Computed values

N12 gives MgAg2SiTe4 (space group I-42m) (-1.5% axial strain in the [110] direction) a hole mass (harmonic mean over directions) of 0.240 m_e, an energy relative to the unstrained cell of 0.966 meV/atom and a uniaxial stress, positive in tension of -0.636 GPa.

DFT-LDA gives Y4SiPTe2 (space group Imma) a volume of 25.0 Å³/atom.